When Mg on Al's site next to Zn on Al's site in α-Al2O3 (R-3c) (charge +1, spin 3/2, about C1 symmetry, nucleus: Al with 6 O at 1.83 to 1.99 Å, 6.6 Å from the atom with the most spin) is calculated with DD-PBE0 on HSE06 geometries, the quadrupole coupling eQVzz/h of ²⁷Al is -2.70 MHz and the net spin on the atom (in its Voronoi cell) is -0.008 electrons.